First-principles data

Pd4BiAs3 (Imm2) by r2SCAN → mean atoms-in-molecules (AIM) basin volume for Pd 17.2 Å³, mean atoms-in-molecules (AIM) basin volume for Bi 24.4 Å³, mean atoms-in-molecules (AIM) basin volume for As 18.2 Å³
Ni3Te2 (R32) by r2SCAN → mean atoms-in-molecules (AIM) basin volume for Ni 13.2 Å³, mean atoms-in-molecules (AIM) basin volume for Te 24.2 Å³
TiPaLi2Se4 (P2/m) by r2SCAN → mean atoms-in-molecules (AIM) basin volume for Li 3.9 Å³, mean atoms-in-molecules (AIM) basin volume for Pa 20.8 Å³, mean atoms-in-molecules (AIM) basin volume for Ti 12.2 Å³, mean atoms-in-molecules (AIM) basin volume for Se 32.8 Å³
LaYAsSe (R3m) by r2SCAN+rVV10 → mean atoms-in-molecules (AIM) basin volume for La 22.9 Å³, mean atoms-in-molecules (AIM) basin volume for Y 16.0 Å³, mean atoms-in-molecules (AIM) basin volume for As 33.5 Å³, mean atoms-in-molecules (AIM) basin volume for Se 33.0 Å³
Cs2RbPb2I7 (I4/mmm) by r2SCAN+rVV10 → mean atoms-in-molecules (AIM) basin volume for Cs 44.2 Å³, mean atoms-in-molecules (AIM) basin volume for Rb 36.6 Å³, mean atoms-in-molecules (AIM) basin volume for Pb 25.3 Å³, mean atoms-in-molecules (AIM) basin volume for I 57.1 Å³
AgK4CsP2 (P63/mmc) by r2SCAN+rVV10 → mean atoms-in-molecules (AIM) basin volume for Cs 37.9 Å³, mean atoms-in-molecules (AIM) basin volume for K 25.4 Å³, mean atoms-in-molecules (AIM) basin volume for Ag 30.0 Å³, mean atoms-in-molecules (AIM) basin volume for P 49.1 Å³
GaRhTi2 (P4/mmm) by r2SCAN → mean atoms-in-molecules (AIM) basin volume for Ti 10.8 Å³, mean atoms-in-molecules (AIM) basin volume for Rh 21.4 Å³, mean atoms-in-molecules (AIM) basin volume for Ga 17.6 Å³
copper monotelluride (P4/nmm) by r2SCAN+rVV10 → mean atoms-in-molecules (AIM) basin volume for Cu 13.5 Å³, mean atoms-in-molecules (AIM) basin volume for Te 31.8 Å³